First-principles data

Crystal  Symmetry  Theory  Result
BaZn11 (301)  I4_1/amd  r2SCAN  surface energy γ 1.06 J/m2
La6BiO12  R-3  r2SCAN  degree of elongation of the equilibrium particle shape 1.04; Wulff shape flatness 1; largest {hkl} Wulff area fraction 67 %; mean surface energy of the equilibrium morphology 0.701 J/m2; energy of formation of a 5 nm nanocrystal -3.026 eV per atom; sphericity of the Wulff shape 0.88
CaYCuSe3 (011)  Cmcm  r2SCAN  surface energy γ 0.49 J/m2
Co3Os  Fm-3m  r2SCAN  bulk modulus B0 232 GPa